| compound | space group | system | functional | remark | result | experiment |
|---|---|---|---|---|---|---|
| C2HfSi | Cm | shear strain of +1.2% between the [001] and [010] directions | HSE06@PBE | - | calculated smallest valence-to-conduction band gap at the same k-point 1.570 eV | - |
| romarchite (OSn) | - | - | MACE-MPA-0 (machine-learned potential) | doubtful: it includes the strain energy of another functional's geometry | relative energy E_rel (reference: Cmc21 structure) -122.1 meV per atom | - |
| CoGe | Pm-3m | - | PBE | - | average volume per atom 12.6 Å³ per atom | - |
| CdIn2Se4 | P-42m | +1% biaxial strain in the (001) plane, other dimensions held | r²SCAN | - | CBM effective mass 0.15 mₑ | unstrained CdIn2Se4 (α, P-42m): electron mass = 0.15 m_e (300 K, thermoelectric power) |